{"formula": "amorphous In-Ga-Zn oxide (In:Ga:Zn = 10:1:1)", "case": "O atom (bonded to 3 In; to 3 In and 1 Ga without the defect; 2.30 Å from the defect) at interstitial H (charge -1; as a hydroxyl; nearest metals In at 2.6 Å, Ga at 2.7 Å, In at 2.7 Å, In at 2.7 Å and In at 2.8 Å)", "xc": "LAK on r2SCAN geometries", "remark": "such values missed their lab check; a learned potential made the glass; it may ionize in a larger cell; metals trap two of the electrons, and in HSE06 such forms are almost never as stable as charge +1", "quadrupole coupling C_Q of ¹⁷O [MHz]": 3.96}
{"formula": "4H-SiC", "sg": "P63mc", "case": "Co substituting for Si, 4H host, h site of the Si sublattice, 0 charge state, spin-1/2, near-Cs symmetry", "xc": "HSE06 hybrid DFT", "remark": "may be spin-contaminated", "net spin on all the C atoms [electrons]": -0.53, "net spin on all the Co atoms [electrons]": 1.47, "net spin on all the Si atoms [electrons]": 0.06}
{"formula": "addition reaction CrO2Cl2 + CH3OH → CrO(CH3O)(OH)Cl2 in the gas phase", "xc": "ωB97X-D3(BJ)", "Hirshfeld charge on the Cr in the first reactant [e]": 0.70, "H-O distance (reacting bond in the second reactant) [Å]": 0.96, "H-O Mayer bond order (reacting bond in the second reactant)": 0.98}
{"formula": "reaction in water with reactants Si(OH)3(CH3) and H3PO4 and products Si(OH)2(CH3)(OP(O)(OH)2) and H2O", "case": "undissociated solutes at 1 mol L⁻¹ in pure water, no explicit solvent molecules", "xc": "ωB97M-V/C-PCM//B3LYP-D4", "remark": "checked against only a few measurements", "Gibbs energy of reaction at 25 °C [kJ/mol]": -1.8}
{"formula": "pristine surface of amorphous InGaZnO4", "case": "C atom (in C2H6N; bonded to 3 H and N; one of 2 alike) of reacted ZrCp(NMe2)3 (split into C9H17N2Zr (on O and Zn) and C2H6N (on Ga)), at a coverage of 0.86/nm²", "xc": "PBEsol ΔSCF on r2SCAN+rVV10 geometries", "remark": "its lab check passed, but had no case like this; one small patch, and a learned potential made the glass; other products may be lower", "core-level C 1s binding energy (from the vacuum level of the adsorbate-free surface, calibrated to one measured line) [eV]": 290.96}
{"formula": "low quartz (SiO2)", "case": "Mg-C pair (Mg_{Si}–C_{O}), charge 0, C1 symmetry, local vibrational mode: the only one, mainly a stretch of O-C", "xc": "r2SCAN meta-GGA", "remark": "its lab check passed, but had no case like this; the ground state's spin is unsure; may lie within the host's longitudinal optical band", "isotope shift of the harmonic wavenumber (¹³C in place of ¹²C at the defect's C) [cm-1]": -28.4, "isotope shift of the harmonic wavenumber (¹⁸O in place of ¹⁶O at an O 1.37 Å from the defect's C) [cm-1]": -21.8}
{"formula": "wurtzite AlN", "sg": "P63mc", "case": "vacancy-B pair (V_{N}–B_{Al}), global-minimum configuration found for each charge state", "xc": "HSE06 hybrid DFT", "remark": "a charge isn't stable at this strain; not checked against measurements", "transition level above the valence band top at +2% biaxial strain in the (001) plane (0/-1) [eV]": 4.299}
{"formula": "gas-phase dissociative ionization e⁻ + InCl(NMe3) → InCl + NMe3⁺ + 2 e⁻", "xc": "r2SCAN-D4//ωB97X-D3(BJ)", "remark": "not checked against measurements", "thermochemical threshold energy at 0 K [eV]": 8.08}